When w-ZnO with 4.17% In and 2.08% compensating vacancies on the cation sublattice (zero pressure, one Zn45In2O48 SQS) is calculated with r2SCAN+rVV10, the crystal density is 5.777 g/cc, the effective polar phonon frequency perpendicular to c is 396 1/cm and the effective polar phonon frequency for E ∥ c is 337 1/cm.
We ran PBEsol on random substitution of silicon by germanium in TiSi2 (No. 70) (4% of Si sites, equivalent to 2.9 per 100 total lattice sites) and found that its crystal density is 4.30 g/cc and its volumetric strain with respect to the ideal crystal with an equal number of sites (error bar of at least 0.5 percentage points) is 0.7 %.
When Pca21-phase HfO2 with tin on 3.12% of its cation sites and charge-uncompensated vacancies on 3.12% of its O sites (zero pressure, one Hf31SnO62 SQS) is calculated with r2SCAN+rVV10, the crystal density is 10.407 g/cc and the effective frequency of the polar lattice vibrations is 309 1/cm.
We ran r2SCAN+rVV10 on wurtzite AlN doped with 16.7% Y on the cation sites ((0001) film, in-plane biaxial strain +3%, a single quasi-random Al40Y8N48 configuration) and found that its crystal density is 3.606 g/cc, its effective polar phonon frequency perpendicular to c is 558 1/cm and its effective polar phonon frequency for E ∥ c is 491 1/cm.